Relaxed structures from a DFT study of interstitial C near the interface of SiO2 on the polar faces of 4H-SiC (model 3)

They can include metastable forms and reference structures, such as a clean host or a free molecule. Learned potentials proposed many of the starting structures, and made any amorphous part.

A periodic cell (C92H8O62Si119, charge -1, net moment 1 μB), relaxed in r2SCAN:
281
Lattice="11.0972 0 0 -0.4268 11.089 0 -0.2774 0.1456 26.3739" pbc="T T T"
C 8.03 0.792 0.644
C 4.125 4.499 0.577
C 3.273 7.487 0.559
C 5.508 9.648 0.642
C 0.035 0.057 0.715
C 5.031 1.529 0.663
C 1.957 2.191 0.711
C 10.124 3.014 0.7
C 7.134 3.764 0.653
C 1.152 5.223 0.707
C 6.313 6.708 0.724
C 9.295 5.964 0.761
C 0.328 8.175 0.751
C 8.504 8.988 0.786
C 2.414 10.415 0.805
Si 3.716 2.753 1.203
Si 2.863 5.74 1.234
Si 4.188 10.89 1.249
Si 9.769 1.267 1.253
Si 6.736 2.029 1.289
Si 0.721 3.501 1.304
Si 8.847 4.243 1.302
Si 5.851 4.982 1.28
Si -0.109 6.458 1.334
Si 8.029 7.203 1.31
Si 5.014 7.942 1.268
Si 2.024 8.663 1.337
Si 7.171 10.189 1.343
Si 10.222 9.447 1.37
Si 1.625 0.554 1.583
C 3.723 2.759 3.129
C 2.883 5.727 3.138
C 9.726 1.278 3.176
C 6.725 2.022 3.177
C 0.74 3.501 3.193
C 8.853 4.237 3.194
C 5.861 4.978 3.164
C -0.103 6.46 3.213
C 8.019 7.215 3.194
C 5.013 7.941 3.157
C 2.032 8.672 3.217
C 10.163 9.427 3.24
C 7.162 10.169 3.208
C 4.169 10.894 3.159
C 1.612 0.558 3.367
Si 6.297 0.299 3.83
Si 8.437 2.51 3.824
Si 5.434 3.256 3.801
Si 2.454 3.991 3.79
Si 10.564 4.739 3.842
Si 7.576 5.476 3.819
Si 4.585 6.213 3.792
Si 1.604 6.942 3.827
Si 6.733 8.436 3.81
Si 3.744 9.174 3.814
Si 3.342 1.047 3.861
Si 0.307 1.799 3.886
Si 9.726 7.697 3.856
Si 0.748 9.903 3.888
Si 8.874 10.655 3.853
C 6.297 0.293 5.723
C 3.327 1.039 5.749
C 8.433 2.513 5.722
C 5.439 3.254 5.702
C 2.457 3.977 5.68
C 10.573 4.742 5.737
C 7.578 5.476 5.717
C 4.591 6.211 5.679
C 1.608 6.948 5.705
C 9.724 7.695 5.749
C 6.744 8.432 5.689
C 3.743 9.177 5.694
C 0.725 9.932 5.734
C 8.861 10.65 5.746
C 0.315 1.794 5.767
Si 6.72 2.02 6.346
Si 5.863 4.984 6.339
Si 2.883 5.693 6.3
Si 5.042 7.941 6.293
Si 2.004 8.707 6.287
Si 1.602 0.554 6.39
Si 9.71 1.285 6.379
Si 3.737 2.766 6.359
Si 0.758 3.516 6.379
Si 8.865 4.244 6.353
Si -0.086 6.467 6.381
Si 8.013 7.201 6.358
Si 10.14 9.419 6.399
Si 7.153 10.147 6.363
Si 4.168 10.884 6.372
C 1.98 8.736 8.098
C 6.717 2.013 8.228
C 3.732 2.763 8.244
C 8.874 4.248 8.235
C 5.862 4.98 8.232
C 2.888 5.682 8.16
C 8.017 7.199 8.245
C 5.056 7.932 8.151
C 1.6 0.552 8.286
C 9.713 1.279 8.255
C 0.768 3.52 8.273
C -0.073 6.475 8.279
C 10.145 9.416 8.292
C 7.148 10.131 8.254
C 4.16 10.874 8.258
Si 3.288 7.47 8.554
Si 7.156 3.749 8.841
Si 10.988 0.051 8.932
Si 8.003 0.772 8.864
Si 4.997 1.519 8.876
Si 2.036 2.275 8.922
Si 10.153 3.005 8.878
Si 4.145 4.489 8.885
Si 1.214 5.255 8.926
Si 9.312 5.981 8.887
Si 6.301 6.712 8.864
Si 0.368 8.203 8.944
Si 8.445 8.913 8.922
Si 5.429 9.625 8.891
Si 2.447 10.373 8.907
C 2.911 7.731 10.197
C 7.993 0.755 10.738
C 7.161 3.745 10.707
C 10.973 0.061 10.847
C 4.993 1.504 10.763
C 2.036 2.28 10.838
C 10.15 2.991 10.761
C 4.141 4.456 10.794
C 1.21 5.243 10.847
C 9.328 5.977 10.775
C 6.324 6.703 10.756
C 8.44 8.902 10.841
C 5.42 9.598 10.795
C 2.434 10.413 10.828
C 0.299 8.22 10.893
Si 6.715 2.009 11.289
Si 8.882 4.245 11.32
Si 5.864 4.975 11.32
Si 9.662 1.287 11.428
Si 0.745 3.515 11.434
Si 8.031 7.153 11.45
Si 7.137 10.12 11.404
Si 4.148 10.857 11.41
Si 1.597 0.55 11.461
Si 3.757 2.747 11.479
Si -0.069 6.489 11.479
C 3.383 7.304 11.463
Si 2.044 8.67 11.518
Si 10.131 9.436 11.538
Si 5.093 7.88 11.563
Si 2.89 5.591 11.675
C 6.714 1.993 13.101
C 8.913 4.257 13.148
C 5.854 4.982 13.142
C 0.713 3.513 13.327
C 7.14 10.114 13.289
C 4.183 10.87 13.304
C 1.589 0.586 13.352
C 9.608 1.305 13.352
C -0.051 6.491 13.399
C 8.037 7.11 13.395
C 5.097 7.891 13.426
C 3.787 2.759 13.484
C 10.136 9.471 13.508
C 2.867 5.612 13.619
C 2.049 8.759 13.55
Si 6.313 0.33 13.786
Si 3.346 1.003 13.945
Si 0.23 1.791 13.861
Si 8.284 2.653 13.863
Si 5.645 3.291 13.905
Si 10.526 4.767 13.901
Si 7.54 5.263 13.897
Si 4.655 6.133 13.941
Si 6.784 8.366 13.941
Si 9.729 7.685 14.034
Si 3.849 9.158 14.038
Si 8.773 10.677 14.015
Si 2.384 3.878 14.137
Si 1.649 7.004 14.094
Si 0.782 9.997 14.132
C 7.17 3.721 15.121
O 6.419 0.562 15.407
O 0.052 1.837 15.477
O 10.251 4.854 15.543
O 4.954 5.934 15.546
H 9.719 7.649 15.518
O 3.376 0.825 15.577
O 6.797 8.312 15.575
O 4.254 9.156 15.679
O 8.449 10.735 15.656
O 2.017 3.574 15.76
O 1.7 7.172 15.75
O 0.918 10.273 15.79
H 7.179 3.713 16.206
Si 7.096 11.144 16.47
Si 2.349 0.161 16.635
Si 0.95 2.602 16.571
Si 5.59 8.776 16.557
Si 10.521 4.869 17.131
Si 4.761 6.074 17.128
Si 1.865 6.72 17.284
O 6.308 10.007 17.343
O 1.649 1.421 17.408
O 7.875 1.267 17.468
O -0.09 3.379 17.542
O 3.221 5.899 17.525
O 0.649 5.764 17.62
O 5.264 7.556 17.575
O 2.704 10.523 17.838
O 5.547 4.885 17.871
O 9.324 5.525 18.015
O 1.814 7.832 18.462
Si 7.596 1.681 18.979
O 7.051 3.196 19.102
Si 5.728 4.108 19.266
Si 9.614 6.27 19.447
Si 2.572 10.523 19.445
O 10.485 7.656 19.453
O 6.525 0.686 19.702
O 4.467 3.166 19.651
Si 0.892 8.215 19.744
O 9 1.591 19.784
O 3.83 9.612 19.933
O 1.149 9.824 19.872
O 8.158 6.653 20.017
O 3.065 0.926 20.093
O 5.954 5.212 20.426
O 10.407 5.166 20.354
O 5.881 7.875 20.525
Si 3.848 2.17 20.78
Si 6.764 6.555 20.814
Si 4.772 8.931 21.051
O 1.329 7.615 21.197
Si 6.28 0.597 21.313
Si 9.056 1.685 21.388
O 5.032 1.543 21.698
O 2.916 3.036 21.769
O 9.406 3.184 21.835
Si 10.35 4.49 21.817
O 5.575 10.156 21.768
O 10.139 0.658 21.991
O 7.613 1.221 21.992
O 3.805 8.116 22.048
O 2.786 5.69 22.085
Si 2.458 7.266 22.302
O 0.688 4.132 22.442
O 7.117 6.423 22.392
Si 2.29 4.247 22.625
O 9.65 5.567 22.776
O 8.735 9.635 23.228
Si 8.267 6.008 23.437
Si 9.503 11.052 23.427
O 2.008 7.588 23.861
O -0.125 11.005 24.091
O 2.705 4.191 24.205
O 8.683 7.287 24.314
O 9.036 0.834 24.443
Si 8.054 8.745 24.398
O 7.777 4.912 24.487
O 6.447 8.614 24.487
O 7.146 2.431 24.637
O 5.285 4.136 24.581
O 5.967 11.103 24.636
O 4.085 6.409 24.729
O 3.96 9.113 24.659
Si 3.173 7.732 25.036
Si 3.925 4.827 25.091
Si 7.597 0.993 25.169
Si 6.761 3.876 25.179
Si 5.387 9.676 25.165
Si 0.821 0.395 25.536
O 1.356 1.972 25.662
O 8.522 9.461 25.76
O 1.749 10.557 25.752
H 4.768 1.66 25.938
H 9.873 3.182 25.975
H 0.82 5.363 25.982
H 9.054 6.114 26.048
H 6.055 6.847 26.003
H 0.049 8.33 26.027

A periodic cell (C92H8O62Si119, charge -1, net moment 1 μB), relaxed in r2SCAN:
281
Lattice="11.0972 0 0 -0.4268 11.089 0 -0.2774 0.1456 26.3739" pbc="T T T"
C 8.031 0.792 0.644
C 4.126 4.5 0.577
C 3.273 7.487 0.559
C 5.509 9.648 0.642
C 0.035 0.057 0.715
C 5.031 1.53 0.663
C 1.957 2.191 0.711
C 10.125 3.014 0.699
C 7.135 3.764 0.652
C 1.152 5.224 0.707
C 6.313 6.709 0.724
C 9.296 5.965 0.761
C 0.328 8.176 0.751
C 8.504 8.988 0.786
C 2.415 10.416 0.804
Si 3.717 2.754 1.202
Si 2.864 5.74 1.234
Si 4.189 10.89 1.249
Si 9.77 1.267 1.253
Si 6.736 2.029 1.289
Si 0.722 3.502 1.303
Si 8.848 4.243 1.302
Si 5.852 4.983 1.279
Si -0.108 6.458 1.334
Si 8.03 7.204 1.31
Si 5.015 7.942 1.268
Si 2.024 8.663 1.337
Si 7.171 10.189 1.343
Si 10.222 9.448 1.37
Si 1.626 0.555 1.583
C 3.724 2.759 3.129
C 2.883 5.728 3.138
C 9.726 1.279 3.176
C 6.726 2.023 3.176
C 0.74 3.501 3.193
C 8.853 4.237 3.194
C 5.862 4.978 3.163
C -0.103 6.46 3.213
C 8.019 7.215 3.193
C 5.013 7.942 3.156
C 2.033 8.672 3.216
C 10.163 9.427 3.24
C 7.162 10.17 3.208
C 4.169 10.895 3.159
C 1.612 0.558 3.367
Si 6.297 0.299 3.83
Si 8.437 2.511 3.824
Si 5.435 3.256 3.8
Si 2.454 3.992 3.789
Si 10.565 4.74 3.841
Si 7.576 5.477 3.819
Si 4.585 6.213 3.792
Si 1.605 6.943 3.826
Si 6.733 8.436 3.81
Si 3.744 9.175 3.813
Si 3.342 1.048 3.861
Si 0.308 1.799 3.886
Si 9.726 7.698 3.855
Si 0.749 9.904 3.888
Si 8.874 10.656 3.853
C 6.297 0.293 5.723
C 3.327 1.039 5.749
C 8.434 2.513 5.722
C 5.44 3.254 5.702
C 2.457 3.978 5.68
C 10.573 4.743 5.737
C 7.578 5.476 5.717
C 4.592 6.211 5.679
C 1.609 6.949 5.705
C 9.724 7.695 5.749
C 6.744 8.433 5.689
C 3.743 9.177 5.693
C 0.725 9.933 5.734
C 8.862 10.651 5.746
C 0.315 1.794 5.766
Si 6.72 2.02 6.345
Si 5.864 4.984 6.339
Si 2.883 5.693 6.3
Si 5.042 7.942 6.293
Si 2.004 8.708 6.287
Si 1.603 0.555 6.389
Si 9.711 1.286 6.379
Si 3.738 2.767 6.358
Si 0.758 3.516 6.379
Si 8.865 4.245 6.353
Si -0.085 6.468 6.381
Si 8.013 7.202 6.358
Si 10.14 9.42 6.398
Si 7.153 10.148 6.362
Si 4.168 10.884 6.371
C 1.98 8.736 8.099
C 6.717 2.014 8.228
C 3.732 2.764 8.244
C 8.875 4.249 8.234
C 5.862 4.981 8.232
C 2.889 5.682 8.16
C 8.018 7.199 8.245
C 5.056 7.932 8.151
C 1.601 0.553 8.286
C 9.714 1.28 8.255
C 0.769 3.521 8.273
C -0.072 6.476 8.278
C 10.146 9.417 8.292
C 7.149 10.132 8.254
C 4.161 10.874 8.258
Si 3.289 7.47 8.554
Si 7.156 3.749 8.84
Si 10.989 0.051 8.932
Si 8.004 0.773 8.863
Si 4.998 1.52 8.875
Si 2.037 2.276 8.921
Si 10.153 3.005 8.878
Si 4.145 4.49 8.885
Si 1.215 5.255 8.925
Si 9.312 5.982 8.886
Si 6.301 6.713 8.864
Si 0.368 8.203 8.944
Si 8.446 8.914 8.921
Si 5.43 9.626 8.89
Si 2.448 10.373 8.906
C 2.912 7.731 10.198
C 7.993 0.756 10.738
C 7.161 3.745 10.706
C 10.973 0.061 10.847
C 4.993 1.504 10.763
C 2.036 2.28 10.837
C 10.15 2.991 10.76
C 4.141 4.456 10.794
C 1.21 5.243 10.847
C 9.329 5.977 10.774
C 6.324 6.704 10.756
C 8.441 8.902 10.841
C 5.421 9.599 10.795
C 2.435 10.413 10.828
C 0.299 8.22 10.893
Si 6.715 2.009 11.289
Si 8.882 4.245 11.32
Si 5.865 4.976 11.32
Si 9.662 1.287 11.428
Si 0.745 3.515 11.433
Si 8.032 7.153 11.45
Si 7.137 10.121 11.404
Si 4.149 10.857 11.409
Si 1.598 0.55 11.461
Si 3.758 2.747 11.479
Si -0.069 6.489 11.478
C 3.383 7.304 11.464
Si 2.044 8.67 11.518
Si 10.131 9.436 11.538
Si 5.093 7.88 11.562
Si 2.89 5.592 11.674
C 6.715 1.994 13.101
C 8.913 4.257 13.147
C 5.854 4.982 13.142
C 0.714 3.513 13.327
C 7.141 10.114 13.288
C 4.184 10.87 13.303
C 1.589 0.586 13.352
C 9.609 1.305 13.352
C -0.05 6.491 13.399
C 8.038 7.111 13.395
C 5.097 7.892 13.426
C 3.788 2.759 13.484
C 2.05 8.76 13.55
C 10.137 9.471 13.507
C 2.867 5.612 13.618
Si 6.314 0.331 13.786
Si 3.346 1.003 13.945
Si 0.23 1.791 13.86
Si 8.285 2.653 13.862
Si 5.646 3.291 13.905
Si 10.526 4.767 13.901
Si 7.54 5.263 13.897
Si 4.655 6.133 13.941
Si 6.785 8.366 13.941
Si 9.73 7.685 14.034
Si 3.85 9.159 14.037
Si 8.773 10.677 14.015
Si 2.384 3.878 14.136
Si 1.65 7.004 14.094
Si 0.782 9.997 14.132
C 7.17 3.721 15.12
O 6.42 0.563 15.406
O 0.053 1.837 15.477
O 10.252 4.854 15.542
O 4.955 5.934 15.546
H 9.719 7.649 15.518
O 3.377 0.825 15.577
O 6.797 8.312 15.574
O 4.255 9.156 15.678
O 8.449 10.735 15.655
O 2.018 3.574 15.76
O 1.701 7.172 15.75
O 0.919 10.274 15.79
H 7.18 3.713 16.206
Si 7.097 11.144 16.469
Si 2.35 0.161 16.634
Si 0.951 2.602 16.57
Si 5.59 8.776 16.557
Si 10.522 4.869 17.13
Si 4.761 6.074 17.127
Si 1.866 6.72 17.283
O 6.308 10.007 17.342
O 1.649 1.421 17.408
O 7.877 1.266 17.468
O -0.09 3.379 17.542
O 3.222 5.898 17.525
O 0.649 5.765 17.62
O 5.263 7.557 17.574
O 2.704 10.523 17.838
O 5.548 4.886 17.871
O 9.324 5.525 18.015
O 1.816 7.832 18.463
Si 7.598 1.681 18.978
O 7.052 3.196 19.101
Si 5.729 4.108 19.266
Si 9.615 6.27 19.447
Si 2.572 10.523 19.445
O 10.486 7.656 19.452
O 6.527 0.686 19.702
O 4.468 3.166 19.651
Si 0.893 8.214 19.744
O 9.002 1.593 19.784
O 3.832 9.614 19.932
O 1.151 9.823 19.872
O 8.159 6.653 20.017
O 3.065 0.927 20.092
O 5.956 5.211 20.426
O 10.407 5.165 20.353
O 5.881 7.874 20.525
Si 3.849 2.17 20.779
Si 6.765 6.555 20.814
Si 4.773 8.931 21.051
O 1.329 7.614 21.197
Si 6.281 0.597 21.313
Si 9.056 1.686 21.389
O 5.032 1.542 21.696
O 2.918 3.037 21.768
O 9.408 3.185 21.836
Si 10.352 4.491 21.817
O 5.577 10.156 21.767
O 10.139 0.658 21.991
O 7.613 1.222 21.991
O 3.804 8.118 22.047
O 2.788 5.691 22.085
Si 2.459 7.266 22.302
O 0.69 4.133 22.441
O 7.118 6.423 22.393
Si 2.291 4.248 22.625
O 9.652 5.569 22.775
O 8.735 9.635 23.228
Si 8.269 6.008 23.436
Si 9.503 11.052 23.427
O 2.008 7.588 23.861
O -0.125 11.005 24.091
O 2.706 4.191 24.204
O 8.684 7.287 24.315
O 9.036 0.834 24.443
Si 8.054 8.745 24.398
O 7.781 4.91 24.485
O 6.448 8.614 24.487
O 7.145 2.431 24.637
O 5.287 4.139 24.58
O 5.968 11.103 24.636
O 4.085 6.41 24.729
O 3.961 9.114 24.658
Si 3.173 7.733 25.036
Si 3.926 4.828 25.09
Si 7.597 0.993 25.169
Si 6.763 3.876 25.178
Si 5.387 9.676 25.164
Si 0.821 0.395 25.536
O 1.357 1.973 25.662
O 8.522 9.461 25.759
O 1.749 10.557 25.752
H 4.768 1.661 25.938
H 9.873 3.183 25.975
H 0.82 5.363 25.982
H 9.054 6.114 26.048
H 6.056 6.848 26.003
H 0.047 8.331 26.027

A periodic cell (C92H8O62Si119), relaxed in r2SCAN:
281
Lattice="11.0972 0 0 -0.4268 11.089 0 -0.2774 0.1456 26.3739" pbc="T T T"
C 8.043 0.809 0.648
C 4.133 4.512 0.588
C 3.285 7.5 0.571
C 0.048 0.071 0.726
C 5.039 1.544 0.679
C 1.969 2.203 0.732
C 10.14 3.031 0.709
C 7.145 3.778 0.66
C 1.165 5.238 0.722
C 6.323 6.724 0.735
C 5.518 9.664 0.652
C 9.31 5.98 0.767
C 0.342 8.19 0.765
C 8.519 9.001 0.794
C 2.425 10.429 0.819
Si 3.726 2.77 1.218
Si 2.876 5.755 1.245
Si 9.783 1.283 1.254
Si 6.747 2.044 1.292
Si 0.736 3.516 1.318
Si 8.859 4.259 1.303
Si 5.861 4.997 1.284
Si -0.094 6.472 1.344
Si 8.043 7.218 1.313
Si 5.024 7.958 1.276
Si 2.038 8.675 1.349
Si 7.184 10.205 1.341
Si 4.199 10.904 1.259
Si 10.238 9.463 1.38
Si 1.635 0.564 1.599
C 3.732 2.779 3.149
C 9.741 1.297 3.181
C 6.736 2.039 3.183
C 0.757 3.518 3.213
C 8.865 4.253 3.2
C 5.872 4.995 3.173
C 2.895 5.747 3.156
C -0.086 6.475 3.228
C 8.034 7.229 3.198
C 5.024 7.96 3.172
C 2.047 8.685 3.235
C 7.177 10.188 3.21
C 4.178 10.909 3.175
C 10.184 9.443 3.256
C 1.624 0.567 3.388
Si 6.309 0.315 3.829
Si 8.448 2.527 3.823
Si 5.446 3.273 3.806
Si 2.469 4.018 3.812
Si 10.576 4.754 3.847
Si 7.587 5.492 3.819
Si 4.596 6.23 3.803
Si 1.62 6.96 3.846
Si 6.75 8.453 3.805
Si 3.752 9.19 3.83
Si 8.89 10.674 3.849
Si 3.353 1.068 3.872
Si 0.322 1.814 3.893
Si 9.741 7.712 3.856
Si 0.772 9.911 3.915
C 6.307 0.309 5.726
C 8.443 2.528 5.725
C 5.45 3.272 5.71
C 2.473 4.018 5.72
C 10.582 4.756 5.747
C 7.588 5.491 5.721
C 4.603 6.233 5.696
C 1.621 6.968 5.737
C 6.767 8.453 5.682
C 3.75 9.191 5.723
C 8.882 10.671 5.741
C 3.337 1.067 5.764
C 0.331 1.812 5.777
C 9.741 7.711 5.75
C 0.76 9.933 5.782
Si 6.728 2.036 6.342
Si 5.872 5 6.341
Si 2.901 5.74 6.35
Si 8.03 7.218 6.346
Si 5.07 7.963 6.285
Si 7.173 10.168 6.345
Si 1.617 0.574 6.398
Si 9.723 1.305 6.373
Si 3.749 2.796 6.372
Si 0.77 3.536 6.385
Si 8.871 4.258 6.351
Si -0.079 6.48 6.382
Si 2.03 8.699 6.357
Si 10.15 9.436 6.392
Si 4.175 10.907 6.371
C 5.114 7.97 8.126
C 6.719 2.027 8.228
C 8.876 4.256 8.237
C 5.866 4.995 8.239
C 2.904 5.777 8.245
C 8.044 7.212 8.232
C 2.001 8.709 8.232
C 7.173 10.161 8.234
C 1.608 0.57 8.3
C 9.723 1.3 8.252
C 3.737 2.804 8.265
C 0.778 3.54 8.284
C -0.073 6.483 8.283
C 10.145 9.439 8.284
C 4.157 10.899 8.262
Si 3.393 7.565 8.684
Si 7.157 3.758 8.838
Si 6.342 6.718 8.841
Si 5.462 9.669 8.849
Si 10.988 0.071 8.925
Si 8.014 0.795 8.852
Si 4.997 1.546 8.875
Si 2.045 2.296 8.928
Si 10.157 3.02 8.877
Si 4.146 4.538 8.918
Si 1.216 5.269 8.932
Si 9.317 5.983 8.88
Si 0.317 8.211 8.932
Si 8.445 8.928 8.905
Si 2.447 10.395 8.919
C 3.737 7.567 10.408
C 7.994 0.769 10.727
C 7.154 3.732 10.704
C 6.456 6.655 10.73
C 5.462 9.647 10.746
C 10.959 0.07 10.843
C 4.973 1.505 10.764
C 2.036 2.277 10.848
C 10.14 2.986 10.762
C 4.131 4.502 10.841
C 9.349 5.956 10.768
C 8.415 8.908 10.825
C 2.406 10.36 10.83
C 1.172 5.216 10.857
C 0.186 8.229 10.857
Si 6.705 2.003 11.286
Si 8.873 4.235 11.321
Si 5.887 4.972 11.323
C 2.792 7.286 11.329
Si 5.236 7.87 11.342
Si 9.649 1.292 11.428
Si 0.72 3.487 11.446
Si 8.088 7.137 11.442
Si 7.145 10.146 11.383
Si 4.141 10.839 11.389
Si 1.579 0.55 11.458
Si 3.754 2.754 11.501
Si -0.094 6.47 11.477
Si 10.066 9.459 11.517
Si 1.788 8.748 11.605
Si 2.807 5.533 11.748
C 6.697 1.98 13.097
C 8.896 4.242 13.148
C 5.848 4.964 13.142
C 5.008 7.84 13.223
C 1.573 0.569 13.349
C 0.693 3.491 13.34
C 7.11 10.099 13.26
C 4.161 10.852 13.275
C 9.585 1.286 13.352
C -0.077 6.477 13.4
C 8.023 7.097 13.374
C 3.775 2.742 13.499
C 2.008 8.725 13.525
C 10.11 9.458 13.493
C 2.835 5.578 13.658
Si 6.292 0.316 13.77
Si 6.724 8.336 13.842
Si 3.332 0.984 13.945
Si 0.203 1.77 13.87
Si 8.266 2.637 13.865
Si 5.635 3.275 13.912
Si 10.503 4.746 13.911
Si 7.527 5.249 13.901
Si 4.634 6.107 13.907
Si 3.824 9.13 13.945
Si 9.697 7.677 14.036
Si 8.739 10.655 14.009
Si 1.607 6.97 14.121
Si 0.746 9.991 14.132
Si 2.361 3.837 14.17
C 7.157 3.705 15.124
O 6.396 0.547 15.387
O 0.025 1.796 15.483
O 10.233 4.835 15.547
O 4.954 5.963 15.507
H 9.692 7.648 15.519
O 6.688 8.261 15.468
O 3.364 0.789 15.571
O 4.202 9.089 15.579
O 8.413 10.686 15.641
O 1.993 3.521 15.779
O 1.652 7.187 15.757
O 0.92 10.23 15.777
H 7.167 3.692 16.209
Si 5.527 8.739 16.495
Si 7.063 11.11 16.455
Si 2.346 0.122 16.636
Si 0.917 2.555 16.588
Si 10.501 4.842 17.142
Si 4.741 6.053 17.096
Si 1.846 6.698 17.286
O 6.256 9.957 17.281
O 1.62 1.366 17.408
O 7.86 1.212 17.462
O -0.123 3.344 17.544
O 3.198 5.854 17.456
O 5.209 7.546 17.538
O 0.642 5.727 17.609
O 5.532 4.872 17.838
O 2.715 10.489 17.828
O 9.314 5.513 18.021
O 1.827 7.792 18.474
Si 7.588 1.657 18.97
O 7.04 3.174 19.05
Si 5.725 4.096 19.239
O 10.494 7.644 19.439
Si 2.579 10.511 19.442
Si 9.615 6.264 19.454
O 4.464 3.16 19.637
O 6.52 0.666 19.697
Si 0.897 8.201 19.749
O 8.992 1.584 19.774
O 3.834 9.603 19.933
O 1.154 9.811 19.851
O 8.163 6.66 20.019
O 3.068 0.922 20.07
O 5.969 5.202 20.39
O 10.413 5.162 20.353
O 5.875 7.861 20.518
Si 3.847 2.165 20.771
Si 6.765 6.546 20.808
Si 4.774 8.921 21.055
O 1.327 7.616 21.207
Si 6.278 0.586 21.312
Si 9.054 1.681 21.38
O 5.028 1.533 21.686
O 2.919 3.035 21.761
O 9.4 3.183 21.82
Si 10.352 4.483 21.818
O 5.579 10.146 21.77
O 10.144 0.665 21.989
O 7.611 1.215 21.984
O 2.78 5.688 22.091
O 3.805 8.111 22.053
Si 2.457 7.264 22.312
O 0.688 4.121 22.444
O 7.111 6.404 22.386
Si 2.291 4.241 22.627
O 9.649 5.561 22.774
O 8.753 9.648 23.237
Si 8.269 6.011 23.433
Si 9.517 11.067 23.43
O 2.013 7.594 23.872
O -0.11 11.032 24.098
O 2.711 4.19 24.207
O 8.691 7.295 24.299
O 9.046 0.846 24.447
Si 8.072 8.755 24.404
O 7.779 4.931 24.501
O 6.466 8.631 24.504
O 7.158 2.447 24.64
O 5.289 4.14 24.592
O 5.974 11.118 24.644
O 4.089 6.414 24.739
O 3.973 9.12 24.666
Si 3.181 7.741 25.043
Si 3.927 4.832 25.095
Si 7.607 1.008 25.169
Si 6.768 3.889 25.184
Si 5.397 9.689 25.171
Si 0.835 0.41 25.545
O 1.374 1.986 25.684
O 8.553 9.461 25.769
O 1.76 10.568 25.767
H 4.77 1.676 25.953
H 9.896 3.202 25.985
H 0.834 5.375 25.997
H 6.062 6.865 26.013
H 0.064 8.344 26.041
H 9.074 6.132 26.053
